Simulation summary

Task: estimate the optB88-vdW//r2SCAN+rVV10 result for the reaction N-[C2H6ClSi]* + MoO2Cl2 → N-MoOCl2(O[C2H6ClSi])* at a full inhibitor layer of dichlorodimethylsilane (bound by SiMe2Cl2 + H* → SiC2H6Cl* + HCl; 2.6 per nm²), less one molecule per cell, on amorphous Si3N4, surface groups: 4.3 NH2/nm² + 4.3 NH/nm² (in-plane cell area 1.16 nm²) (remark: not checked against measurements; its edge-sharing tetrahedra may be unusually reactive; one patch of a glass that a learned potential made; the slab has a lower form).
Answer: apparent activation energy relative to the separated reactants 1.29 eV, energy barrier with respect to the adsorbed state 2.55 eV and energy change of reaction from isolated reactants to adsorbed products -0.81 eV

Task: estimate the r2SCAN+rVV10 result for the reaction [C2H6N]* + Ru(dmbd)(CO)3 → [C2H6N]Ru(dmbd)(CO)2* + CO (Ru(dmbd)(CO)3 = tricarbonyl(2,3-dimethylbutadiene)ruthenium) at a full inhibitor layer of bis(dimethylamino)dimethylsilane (bound by SiMe2(NMe2)2 → SiC4H12N* + C2H6N*; 1.1 per nm²) on clean TiN(100) surface (in-plane cell area 1.78 nm²) (remark: not checked against measurements; from a constrained structure, not a true saddle; its electronic state is in doubt).
Answer: apparent activation energy relative to the separated reactants 1.08 eV and energy barrier with respect to the adsorbed state 2.15 eV

Task: estimate the ωB97M-V//r2SCAN+rVV10 result for the reaction Mo(CO)6 → Mo(CO)5* + CO at a full inhibitor layer of HCOOH (bound by HCOOH + OH* → CHO2* + H2O; 4.5 per nm²), less one molecule per cell, on amorphous Al2O3 film surface with an areal OH density of 7.2/nm² (in-plane cell area 1.11 nm²) (remark: not checked against measurements; one patch of a glass that a learned potential made; the slab has a lower form).
Answer: apparent activation energy relative to the separated reactants 0.58 eV, energy barrier with respect to the adsorbed state 1.32 eV, energy change of reaction from isolated reactants to adsorbed products 0.47 eV and ΔE, separated reactants → separated products 0.65 eV

Task: estimate the r2SCAN on r2SCAN+rVV10 geometries result for the reaction Si-O + H2 → Si-H + H-O of one molecule with one Si-O bond in organosilicate glass (SiCOH) with two methyl groups to three Si (modelled as Si27C18O45H54) (at one 1.64 Å bond picked for a low transition state, with the attacked Si bonded to 3 O and 1 C, and the leaving O to 2 Si at an angle of 127° to the bond) (remark: barely checked against measurements; the glass is a bond-switching model; probably about 0.2 eV too low, to judge by coupled cluster on molecules).
Answer: transition-state energy relative to the gas-phase molecule and pristine glass 2.51 eV and activation energy relative to the molecule's lowest-energy state next to the bond 2.38 eV

Q: What does r2SCAN+rVV10 give for the reaction [C4H10O3P]H* + Hf(MeCp)2Me(OMe) → [C4H10O3P]Hf(MeCp)2(OMe)* + CH4 (Hf(MeCp)2Me(OMe) = methoxo(methyl)bis(methylcyclopentadienyl)hafnium) at a full inhibitor layer of butylphosphonic acid (bound by BuPO3H2 + OH* → PC4H10O3* + H2O; 3.3 per nm²) on amorphous HfO2 film surface with an areal OH density of 6.7/nm² (in-plane cell area 1.19 nm²) (remark: not checked against measurements; one patch of a glass that a learned potential made)?
A: The apparent activation energy relative to the separated reactants is 0.07 eV and the energy barrier with respect to the adsorbed state is 0.99 eV.

Q: What does HSE06-D3(BJ)//r2SCAN+rVV10 give for the reaction MoCl5 → MoCl4* + Cl* at a full inhibitor layer of butylphosphonic acid (bound by BuPO3H2 + OH* → PC4H10O3* + H2O; 4.7 per nm²) on amorphous Ta2O5 film surface with an areal OH density of 4.7/nm² (in-plane cell area 1.27 nm²) (remark: not checked against measurements; from a constrained structure, not a true saddle; one patch of a glass that a learned potential made; the slab has a lower form)?
A: The apparent activation energy relative to the separated reactants is 4.52 eV and the energy barrier with respect to the adsorbed state is 5.23 eV.

Task: estimate the PBE0-D3(BJ) on r2SCAN+rVV10 geometries result for the reaction Si-O + H2O → Si-OH + H-O of one molecule with one Si-O bond in non-crystalline MgSiO3 (min. found across such bonds) (remark: barely checked against measurements; a learned potential made the glass; probably about 0.2 eV too low, to judge by coupled cluster on molecules; the search is unsure in glasses with a metal; the attacked bond doesn't fully break).
Answer: transition-state energy relative to the gas-phase molecule and pristine glass -0.01 eV

Task: estimate the r2SCAN+rVV10 result for the reaction O-H* + AlEt3 → O-AlEt2* + C2H6 (AlEt3 = triethylaluminium) at a full inhibitor layer of (dimethylamino)trimethylsilane (bound by SiMe3(NMe2) + H* → SiC3H9* + C2H7N; 2.8 per nm²), less one molecule per cell, on amorphous SiO2 with 4.1 OH per nm² (1.45 nm² cell) (remark: not checked against measurements; one patch of a glass that a learned potential made; the slab has a lower form).
Answer: apparent activation energy relative to the separated reactants -0.43 eV, energy barrier with respect to the adsorbed state 0.65 eV, transition-state energy difference between the inhibited and uninhibited surfaces (inhibited − uninhibited, each at its best site) 0.59 eV, energy change of reaction from isolated reactants to adsorbed products -2.89 eV and ΔE, separated reactants → separated products -2.59 eV

Task: estimate the r2SCAN+rVV10 result for the reaction [CH2O]* + HfI4 → I* + [CH2O]HfI3* at a full inhibitor layer of trimethoxy(propyl)silane (bound by Si(nPr)(OMe)3 → SiC5H13O2* + CH2O* + ½ H2; 2.0 per nm²) on W (110), bare (in-plane cell area 1.48 nm²) (remark: not checked against measurements; from a constrained structure, not a true saddle; the true top may be higher).
Answer: apparent activation energy relative to the separated reactants 0.16 eV and energy barrier with respect to the adsorbed state 0.89 eV

Task: estimate the r2SCAN+rVV10 result for the reaction Ru(EtCp)(dmpd) → C14H19Ru* + H* (by C-H scission; Ru(EtCp)(dmpd) = (2,4-dimethylpentadienyl)(ethylcyclopentadienyl)ruthenium) at a full inhibitor layer of (dimethylamino)trimethylsilane (bound by SiMe3(NMe2) → SiC5H14N* + ½ H2; 1.9 per nm²), less one molecule per cell, on bare Ru(0001) (1.57 nm² cell) (remark: not checked against measurements; an unconfirmed saddle).
Answer: apparent activation energy relative to the separated reactants -1.39 eV, energy barrier with respect to the adsorbed state 0.05 eV and transition-state energy difference between the inhibited and uninhibited surfaces (inhibited − uninhibited, each at its best site) 0.27 eV

Task: estimate the r2SCAN on r2SCAN+rVV10 geometries result for the reaction Si-O + H2 → Si-H + H-O of one molecule with one Si-O bond in Si42C10O64 model of amorphous silicon oxycarbide containing 9 at.% carbon and no hydrogen (3 typical bonds, averaged) (remark: barely checked against measurements; the glass is a bond-switching model; probably about 0.2 eV too low, to judge by coupled cluster on molecules; at some sites the attacked bond doesn't fully break).
Answer: transition-state energy relative to the gas-phase molecule and pristine glass 2.58 eV and activation energy relative to the molecule's lowest-energy state next to the bond 2.40 eV

Q: What does r2SCAN+rVV10 give for the reaction [C2H5O]* + Hf(NMe2)4 → NMe2* + [C2H5O]Hf(NMe2)3 (Hf(NMe2)4 = tetrakis(dimethylamido)hafnium) at a full inhibitor layer of ethanol (bound by EtOH → C2H5O* + ½ H2; 4.7 per nm²), less one molecule per cell, on Cu (111), bare (in-plane cell area 1.48 nm²) (remark: not checked against measurements; from a constrained structure, not a true saddle; the top may be a constrained point on the way into the layer)?
A: The apparent activation energy relative to the separated reactants is -0.36 eV and the energy barrier with respect to the adsorbed state is 0.63 eV.

Task: estimate the HSE06-D3(BJ)//r2SCAN+rVV10 result for the reaction Hf(NMe2)4 → Hf(NMe2)3* + NMe2* (Hf(NMe2)4 = tetrakis(dimethylamido)hafnium) at a full inhibitor layer of aniline (bound by aniline + OH* → C6H6N* + H2O; 2.7 per nm²) on amorphous MoO3 with 4.1 OH/nm² (model of the native oxide on Mo) (in-plane cell area 1.46 nm²) (remark: not checked against measurements; a structure isn't fully relaxed; from a constrained structure, not a true saddle; one patch of a glass that a learned potential made).
Answer: apparent activation energy relative to the separated reactants -1.51 eV, energy barrier with respect to the adsorbed state 0.46 eV and transition-state energy difference between the inhibited and uninhibited surfaces (inhibited − uninhibited, each at its best site) -0.70 eV

Task: estimate the HSE06-D3(BJ)//r2SCAN+rVV10 result for the reaction Ru(tmm)(CO)3 → Ru(tmm)(CO)2* + CO (Ru(tmm)(CO)3 = tricarbonyl(trimethylenemethane)ruthenium) at a full inhibitor layer of pyridine (bound by pyridine + H* → C5H6N*; 1.4 per nm²) on amorphous TiO2 with 4.1 OH per nm² (1.46 nm² cell) (remark: not checked against measurements; an unconfirmed saddle; one patch of a glass that a learned potential made; the reference layer relaxed to a lower form).
Answer: apparent activation energy relative to the separated reactants 0.92 eV, energy barrier with respect to the adsorbed state 1.77 eV and transition-state energy difference between the inhibited and uninhibited surfaces (inhibited − uninhibited, each at its best site) 0.12 eV

Q: What does r2SCAN+rVV10 give for the reaction Si-Si + H2O → Si-OH + H-Si of one molecule with one Si-Si bond in Si-rich a-SiN:H with 13 at.% H (Si52N56H16 model) (for one 2.58 Å bond taken as typical, between an attacked Si with 3 N and 1 Si nearest neighbours and a leaving Si with 3 N and 1 Si at 100°, 117° and 123° to the bond) (remark: barely checked against measurements; the glass is a bond-switching model; other bonds change too; probably about 0.2 eV too low, to judge by coupled cluster on molecules; the highest of 2 saddles)?
A: The transition-state energy relative to the gas-phase molecule and pristine glass is 1.61 eV and the activation energy relative to the molecule's lowest-energy state next to the bond is 1.42 eV.

Task: estimate the rev-vdW-DF2//r2SCAN+rVV10 result for the reaction [C4H9O3P]H* + Ru(EtCp)2 → [C4H9O3P]Ru(EtCp)* + EtCpH (Ru(EtCp)2 = bis(ethylcyclopentadienyl)ruthenium) at a full inhibitor layer of butylphosphonic acid (bound by BuPO3H2 + OH* → PC4H10O3* + H2O; 1.4 per nm²) on amorphous WO3, OH coverage 4.1 nm⁻² (native WOx model) (in-plane cell area 1.46 nm²) (remark: not checked against measurements; may be too low, as electrons probably enter the slab's coarsely sampled conduction band; one patch of a glass that a learned potential made).
Answer: apparent activation energy relative to the separated reactants 1.60 eV, energy change of reaction from isolated reactants to adsorbed products 0.70 eV and ΔE, separated reactants → separated products 1.73 eV